When TaPd2Ag in No. 123 is calculated with r2SCAN, the imaginary part of the interband dielectric function at 0.5 eV is 80, the imaginary part of the interband dielectric function at 0.75 eV is 43, the imaginary part of the interband dielectric function at 1 eV is 30, the imaginary part of the interband dielectric function at 1.25 eV is 26, the imaginary part of the interband dielectric function at 1.5 eV is 25 and the imaginary part of the interband dielectric function at 2 eV is 15.
When Y2PdIn in No. 123 is calculated with r2SCAN, the imaginary part of the interband dielectric function at 0.5 eV is 47, the imaginary part of the interband dielectric function at 0.75 eV is 24, the imaginary part of the interband dielectric function at 1 eV is 14, the imaginary part of the interband dielectric function at 1.25 eV is 12, the imaginary part of the interband dielectric function at 1.5 eV is 13 and the imaginary part of the interband dielectric function at 2 eV is 11.
We ran r2SCAN on Mg2IrAu in No. 123 and found that its imaginary part of the interband dielectric function at 0.5 eV is 43, its imaginary part of the interband dielectric function at 0.75 eV is 42, its imaginary part of the interband dielectric function at 1 eV is 32, its imaginary part of the interband dielectric function at 1.25 eV is 24, its imaginary part of the interband dielectric function at 1.5 eV is 21 and its imaginary part of the interband dielectric function at 2 eV is 17.
We ran r2SCAN on Ca3Ag9Ga2 in Immm and found that its imaginary part of the interband dielectric function at 0.5 eV is 102, its imaginary part of the interband dielectric function at 0.75 eV is 79, its imaginary part of the interband dielectric function at 1 eV is 48, its imaginary part of the interband dielectric function at 1.25 eV is 28, its imaginary part of the interband dielectric function at 1.5 eV is 19 and its imaginary part of the interband dielectric function at 2 eV is 11.
We ran r2SCAN on Zr5GeSb3 in P63/mcm and found that its imaginary part of the interband dielectric function at 0.5 eV is 59, its imaginary part of the interband dielectric function at 0.75 eV is 47, its imaginary part of the interband dielectric function at 1 eV is 40, its imaginary part of the interband dielectric function at 1.25 eV is 43, its imaginary part of the interband dielectric function at 1.5 eV is 32 and its imaginary part of the interband dielectric function at 2 eV is 17.
We ran r2SCAN on lacunar spinel GaV4Se8 in No. 216 and found that its imaginary part of the interband dielectric function at 0.5 eV is 3.2, its imaginary part of the interband dielectric function at 0.75 eV is 1.5, its imaginary part of the interband dielectric function at 1 eV is 4.4, its imaginary part of the interband dielectric function at 1.25 eV is 8.0, its imaginary part of the interband dielectric function at 1.5 eV is 3.3 and its imaginary part of the interband dielectric function at 2 eV is 9.7.
When LaAgSn in No. 187 is calculated with r2SCAN, the imaginary part of the interband dielectric function at 3 eV is 12 and the imaginary part of the interband dielectric function at 5 eV is 8.2.
When DyIrSi in No. 62 is calculated with r2SCAN, the imaginary part of the interband dielectric function at 3 eV is 13 and the imaginary part of the interband dielectric function at 5 eV is 9.1.
We ran r2SCAN on LaMn2C2 in No. 139 and found that its imaginary part of the interband dielectric function at 3 eV is 9.9 and its imaginary part of the interband dielectric function at 5 eV is 11.
We ran r2SCAN on HfNb11 in No. 65 and found that its imaginary part of the interband dielectric function at 0.5 eV is 121, its imaginary part of the interband dielectric function at 0.75 eV is 37, its imaginary part of the interband dielectric function at 1 eV is 21, its imaginary part of the interband dielectric function at 1.25 eV is 18, its imaginary part of the interband dielectric function at 1.5 eV is 16 and its imaginary part of the interband dielectric function at 2 eV is 14.
When SrMg2Pd in No. 63 is calculated with r2SCAN, the imaginary part of the interband dielectric function at 3 eV is 6.6 and the imaginary part of the interband dielectric function at 5 eV is 2.2.
When La5AlS4 in No. 87 is calculated with r²SCAN+rVV10, the imaginary part of the interband dielectric function at 0.5 eV is 42, the imaginary part of the interband dielectric function at 0.75 eV is 24, the imaginary part of the interband dielectric function at 1 eV is 25, the imaginary part of the interband dielectric function at 1.25 eV is 17, the imaginary part of the interband dielectric function at 1.5 eV is 11 and the imaginary part of the interband dielectric function at 2 eV is 7.1.